DFT results

1. diffusion of the interstitial Al along the Σ13 (510)[001] symmetric tilt grain boundary in rock-salt TiN: DFT (r2SCAN) (remark: not checked against measurements) energy of the defect at the boundary minus that of the same defect in bulk TiN -8.42 eV